Formula & Functional & Result \\
\hline
SnSe (dopant: Ag, doping density: 10^16.3/cm³, growth: 300 °C at anion share 1) & VASP (PBEsol with hybrid band edges) & decimal logarithm of the hole number density per cubic centimetre 18.00; acceptor depth 0.00916 eV; log10 of the compensating charge density in e/cm³ 12.02; solid solubility as log10(atoms/cm³) 18.27; dopant chemical potential relative to saturation -0.250 eV \\
Si with 35% Ge, doped with 10^20 cm⁻³ Ga, grown at 800 °C & VASP (PBEsol) & decimal logarithm of the hole number density per cubic centimetre 20.00; log10 of the compensating charge density in e/cm³ 12.4; dopant chemical potential relative to saturation -0.136 eV \\
MoS$_{2}$:P (N_P = 10^20 cm⁻³, T$_{growth}$ = 675 °C, anion share = 1) & VASP (PBEsol) & decimal logarithm of the hole number density per cubic centimetre 10.70; acceptor depth 0.0980 eV; solid solubility as log10(atoms/cm³) 11.99; dopant chemical potential relative to saturation 1.48 eV \\
SnSe, doped with 10^18.63 cm⁻³ Na, grown at 500 °C with anion share 1 & VASP (PBEsol with hybrid band edges) & decimal logarithm of the hole number density per cubic centimetre 19.09; acceptor depth 0.00163 eV; dopant chemical potential relative to saturation -0.385 eV \\